{"compound": "Pt6PbAl", "space_group": "P4/mmm", "method": "HSE06", "calculated Eg [eV]": 0.00}
{"compound": "Cd2As3I", "space_group": "C2/c", "system": "+1% biaxial strain in the (010) plane", "method": "r2SCAN", "electron band mass [m₀]": 0.27}
{"compound": "La4CuAg2In", "space_group": "R-3m", "method": "HSE06", "remark": "doubtful: it includes the strain energy of another functional's geometry", "E_f [eV atom⁻¹]": -0.34}
{"compound": "PtGe4", "space_group": "P3121", "method": "PBEsol", "elastic stiffness constant C33 [GPa]": 181.7, "elastic stiffness constant C44 [GPa]": 59.75, "ν_VRH": 0.279, "longitudinal wave velocity of the polycrystalline aggregate [km s⁻¹]": 4.423, "shear sound speed (polycrystalline) [km s⁻¹]": 2.449, "Debye temperature from elastic constants [K]": 311.2}
{"compound": "C2FeN3Ti4", "space_group": "#160", "method": "LDA", "remark": "doubtful: it includes the strain energy of another functional's geometry", "E_f [eV atom⁻¹]": -1.46}
{"compound": "FeGe2Sc2Zn4", "space_group": "#139", "system": "AFM, alternating (001) planes", "method": "r2SCAN", "V/N [Å3/atom]": 16.9}
{"compound": "Fe5PtZnNi3", "space_group": "P4mm", "method": "PET-OMat-S (machine-learned potential)", "elastic stiffness constant C44 [GPa]": 112.8, "ν_VRH": 0.266, "longitudinal wave velocity of the polycrystalline aggregate [km s⁻¹]": 5.192, "shear sound speed (polycrystalline) [km s⁻¹]": 2.932, "Debye temperature from elastic constants [K]": 422.7}
{"compound": "N3Ta2V", "space_group": "#174", "method": "r2SCAN", "density of electronic states g(E) within roughly 0.2 eV on either side of the Fermi level [states/eV per atom]": 0.193}
{"compound": "CaMgO10Ta4", "space_group": "#38", "method": "HSE06", "V/N [Å3/atom]": 14.9}
{"compound": "Au2Ga5SbSn", "space_group": "#44", "method": "PBEsol", "mass density [g cm⁻³]": 8.351, "mean nearest-neighbor separation [angstrom]": 2.688, "unit-cell parameter a [angstrom]": 4.408, "unit cell dimension b [angstrom]": 13.18, "c-axis lattice parameter [angstrom]": 6.728, "mean first-shell distance at the Ga site [angstrom]": 2.967}
{"compound": "CoPd", "space_group": "#166", "system": "pressurized to 10 GPa", "method": "r2SCAN", "density of electronic states g(E) within roughly 0.2 eV on either side of the Fermi level [states/eV per atom]": 0.977, "mean Fermi speed [10⁵ m/s]": 3.957, "spin polarisation in the vicinity of the Fermi level [%]": -74.84, "largest on-site spin moment [μ_B]": 2.055, "expt.": "CoPd (phase not stated) at ambient pressure: ordered moment 2 μB (for Co, neutron diffraction)"}
{"compound": "SeTe", "space_group": "#216", "method": "HSE06", "remark": "doubtful: it includes the strain energy of another functional's geometry", "total-energy difference E − E_P1 [meV per atom]": 607.3}
{"compound": "AsBaCdF", "space_group": "#129", "system": "cell parameters taken from BaCdSbF", "method": "PBEsol+D3(BJ)", "calculated direct gap Eg,dir [eV]": 0.780}
{"compound": "Ba4Cl10Sn", "space_group": "#87", "method": "HSE06", "calculated Eg [eV]": 5.06}
{"compound": "GaIn3Te4", "space_group": "#47", "method": "LDA", "calculated Eg [eV]": 0.00}
{"compound": "AgCrTe2", "space_group": "#8", "method": "LAK", "remark": "not the ground state", "largest on-site spin moment [μ_B]": 3.213}
{"compound": "GeSc2Se", "space_group": "#63", "system": "cell parameters taken from Sc2SiSe", "method": "SOGGA11", "calculated Eg [eV]": 0.00}
{"compound": "TiW8", "space_group": "#139", "method": "MACE-MPA-0 (machine-learned potential)", "bulk modulus B0 [GPa]": 333}
{"compound": "TaV8", "space_group": "#139", "system": "+1.5% (001) biaxial strain", "method": "r2SCAN", "calculated Eg [eV]": 0.00}
{"compound": "C18H10Te2", "space_group": "#14", "method": "rVV10", "lowest Γ-point phonon frequency excluding acoustic modes (imaginary reported as negative) [cm⁻¹]": 28.91}
{"compound": "Co4NiRhRu2", "space_group": "#123", "method": "rVV10", "remark": "doubtful", "lowest Γ-point phonon frequency excluding acoustic modes (imaginary reported as negative) [cm⁻¹]": 130.3}
{"compound": "IrNa4S4", "space_group": "#12", "method": "HSE06", "remark": "not the ground state", "density of electronic states g(E) within roughly 0.2 eV on either side of the Fermi level [states/eV per atom]": 0.067, "spin polarisation in the vicinity of the Fermi level [%]": -99.96, "largest on-site spin moment [μ_B]": 1.441}
{"compound": "GeSi5", "space_group": "#164", "system": "+1% axial strain in the [0001] direction", "method": "GLLB-SC", "electron band mass [m₀]": 0.27}
{"compound": "Co3Cu3Al2", "space_group": "Amm2", "method": "PBEsol", "remark": "doubtful", "net magnetic moment μ [μB/atom]": 0.29}
{"compound": "Bi4S9Sb2", "space_group": "#8", "method": "rev-vdW-DF2", "calculated Eg [eV]": 0.45}
{"compound": "MgCd4S3Te2", "space_group": "R3m", "system": "-3% uniaxial strain along [0001]", "method": "LDA", "calculated direct gap Eg,dir [eV]": 0.277}
{"compound": "HfPdFeGa", "space_group": "F-43m", "method": "MACE-MPA-0 (machine-learned potential)", "remark": "not the ground state", "E_f [eV atom⁻¹]": -0.44}
{"compound": "C20H17N3O3", "space_group": "#1", "method": "DD-PBE0", "calculated direct gap Eg,dir [eV]": 5.440}
{"compound": "Ir3Mn", "space_group": "#139", "system": "ferromagnetic alignment", "method": "HISS", "density of electronic states g(E) within roughly 0.4 eV on either side of the Fermi level [states/eV per atom]": 0.430, "spin polarisation in the vicinity of the Fermi level [%]": 18.25, "largest on-site spin moment [μ_B]": 4.205}
{"compound": "K2ZnCdAs2", "space_group": "P-4m2", "method": "M11-L", "electron band mass [m₀]": 0.16}
{"compound": "Ag2MnS6Sb2", "space_group": "#12", "method": "PBEsol", "lowest Γ-point phonon frequency excluding acoustic modes (imaginary reported as negative) [cm⁻¹]": 35.50}
{"compound": "Nb3Te2", "space_group": "#139", "system": "-1.5% axial strain in the [110] direction", "method": "LDA", "density of electronic states g(E) within roughly 0.2 eV on either side of the Fermi level [states/eV per atom]": 0.478}